Simulation summary

Ir10Pd2Sc3La6Sb9 (#21), close pair by r²SCAN+SOC (remark: doubtful: it includes the strain energy of another functional's geometry) → pair association energy (negative favors association) -0.043 eV
Fe11Ni2Co2Pt (P1), close pair by HSE06 (remark: doubtful: it includes the strain energy of another functional's geometry) → pair association energy (negative favors association) 1.063 eV
Cd11Sr2C13N26 (#2), far pair by r²SCAN → pair association energy (negative favors association) -0.049 eV
IrY4Si7 (#65), close pair by r²SCAN (remark: doubtful) → pair association energy (negative favors association) 3.040 eV
Au5PtNi3Sc9 (#8), close pair by MACE-MPA-0 (machine-learned potential) → pair association energy (negative favors association) 0.043 eV
Ga2Cu2InMg7 (#1), middle pair by PET-OMat-S (machine-learned potential) → pair association energy (negative favors association) -0.063 eV
Ir4Mo11Ta (#71), close pair by optPBE-vdW (remark: doubtful: it includes the strain energy of another functional's geometry) → pair association energy (negative favors association) 0.165 eV
Cd15Mg6Sb2Te19 (#8), close pair by PET-OMat-S+D3(BJ) (machine-learned potential) → pair association energy (negative favors association) -0.104 eV
Zn7AlS5Te3 (#1), far pair by r²SCAN (remark: doubtful: the reference from which the result counts may be unsound) → pair association energy (negative favors association) -0.002 eV
Ga4Mo7TaC4 (#187), middle pair by HSE06 (remark: doubtful: it includes the strain energy of another functional's geometry) → pair association energy (negative favors association) -0.084 eV
In4Ca2O7N (#1), far pair by r²SCAN (remark: doubtful: it includes the strain energy of another functional's geometry) → pair association energy (negative favors association) -0.029 eV
Fe3Na3Se6H2O22 (#1), close pair by GGA-PBEsol (remark: doubtful) → pair association energy (negative favors association) -0.002 eV
LuY7AsP3Te4 (#12), far pair by r²SCAN+SOC (remark: doubtful: it includes the strain energy of another functional's geometry) → pair association energy (negative favors association) 0.023 eV
Se18S8I (#1), far pair by rVV10 (remark: doubtful) → pair association energy (negative favors association) -0.333 eV
NiGa7Co8 (#227), far pair by r²SCAN (remark: doubtful: the cells may be in different spin or electronic states, so their differences needn't come from the stated change) → pair association energy (negative favors association) -0.520 eV
Mg4Si4SeO11 (P1), middle pair by r²SCAN → pair association energy (negative favors association) -4.095 eV